First-principles data

At the hybrid DFT (HSE06) level, Zn on Al's site next to Zr on Al's site in alpha-Al2O3 in R-3c (charge +1, spin 1/2, about C1 symmetry, nucleus: Al with 6 O at 1.85 to 2.02 Å, 2.02 Å from the atom with the most spin) (remark: the isotropic part lacks core polarization) shows an isotropic hyperfine parameter a for ²⁷Al of -9.06 MHz and a ²⁷Al anisotropic hyperfine constant b (A∥ = a + 2b) of 0.80 MHz.
At the harmonic transition-state theory on rev-vdW-DF2 level, the reaction PtF6* → PtF5* + F* on Si-terminated PtSi(011) (axes b < a < c) precovered with 2.5 H per nm² (1.58 nm² cell) (remark: this method missed its lab check on clean surfaces' barriers; any barrier to entering the layer is left out; may be too fast, as any rise to the separated fragments isn't counted; further bonds break past the saddle) shows a log10 of the reactive sticking probability at 300 °C, assuming no blocking by the layer of 0.0.
According to transition-state theory with Eckart tunneling on ωB97M-V//ωB97X-D3(BJ), the gas-phase protolysis Ru(CH3)Cp(CO)2 + HBr → RuCpBr(CO)2 + CH4 (remark: this method missed its lab check on rates) has a common logarithm of the high-pressure limiting rate coefficient in cm³ molecule⁻¹ s⁻¹ at 100 °C of -22.8, a common logarithm of the high-pressure limiting rate coefficient in cm³ molecule⁻¹ s⁻¹ at 200 °C of -20.8, a common logarithm of the high-pressure limiting rate coefficient in cm³ molecule⁻¹ s⁻¹ at 300 °C of -19.5 and a common logarithm of the high-pressure limiting rate coefficient in cm³ molecule⁻¹ s⁻¹ at 400 °C of -18.6.
At the HSE06 at r2SCAN's lattice level, Sc on Al's site next to Si on Al's site in wurtzite AlN in P63mc (charge +1, C1 symmetry, atom: the defect's Si, with 4 N as neighbours) shows an Einstein frequency along the stiffest axis (all other atoms fixed) of 578 cm⁻¹.
According to hybrid DFT (HSE06), the point defect Ag_{Zn} in wurtzite zinc(II) oxide (charge -1) has a d(Ag–O) for the 4 closest O atoms of 2.28 Å and an Ag–O stretching force constant for the 4 nearest O neighbors of 3.4 eV/Å².
According to ωB97X-D3(BJ), RhCl3 + H2S → RhH(SH)Cl3 (gas phase, oxidative addition) (remark: a species has a lower, rearranged form) has a r_S–H (broken bond, product geometry) of 2.69 Å, a Mayer bond index for the cleaved S-H bond in the product of 0.00, a length of the newly formed Rh–S bond in the product of 2.31 Å, a product Mayer bond order for the newly created Rh–S bond of 0.74, a length of the newly formed Rh–H bond in the product of 1.48 Å and a product Mayer bond order for the newly created Rh–H bond of 0.92.
According to PBEsol on r2SCAN geometries, the point defect Cu_{i} in hexagonal tantalum mononitride in P-62m (remark: not checked against measurements; may not be converged with the cell's size; it pushes an atom of N off its site) has an E_sol(Cu) vs. bulk Cu of 6.85 eV.
At the binary-encounter-Bethe (BEB) theory on G0W0 levels//ωB97X-D3(BJ) level, gaseous WOF4(NHMe2) (name: (dimethylamine)tetrafluorooxotungsten) (remark: not checked against measurements) shows a total electron-impact ionization cross section at 12 eV of 0.0395 Å², a total electron-impact ionization cross section at 15 eV of 0.563 Å², a total electron-impact ionization cross section at 20 eV of 3.74 Å², a total electron-impact ionization cross section at 30 eV of 9.53 Å², a total electron-impact ionization cross section at 50 eV of 15.3 Å² and a total electron-impact ionization cross section at 70 eV of 17.5 Å².
At the PBEsol on HSE06 geometries level, O on P's site next to S on P's site in zinc-blende InP in F-43m (charge +1, spin 1/2, about Cs symmetry, nucleus: P with 4 In at 2.55 to 2.58 Å, 2.58 Å from the atom with the most spin, mean of 2 alike) (remark: this charge is never the stable one) shows a N↑ − N↓ in the atom's Voronoi cell of 0.044 electrons.
At the DFT-PBEsol level, a single P adatom on Al(110) (remark: not checked against measurements) shows an atomic adsorption energy with respect to the isolated atom (negative means binding) of -5.010 eV.
According to PBEsol ΔSCF on r2SCAN+rVV10 geometries, a surface Si atom (bonded to 3 Co, and to N of the adsorbate; 0.1 Å above the adsorbate-free surface's top heavy atom) beside intact adsorbed SiH3(NMe2) on bare CoSi2(111), ending in a Si-Co-Si trilayer (coverage 0.91 per nm²) (remark: its lab check passed, but had no case like this; at best metastable, as a reacted form is lower) has a BE(Si 2p3/2) relative to the Fermi edge with single-line experimental calibration of 99.58 eV and a ΔBE(Si 2p3/2) vs. the substrate peak of 0.01 eV.
According to optB88-vdW on rev-vdW-DF2 geometries, an ordered monolayer of the alcohol C8H18O (R-OH → RO* + ½ H2, R = octyl) on adsorbate-free Rh(111) surface (4.02 molecules per nm², 1 per cell) (remark: not checked against measurements; noisy by about 0.05 eV) has a substrate work function before coating of 5.45 eV.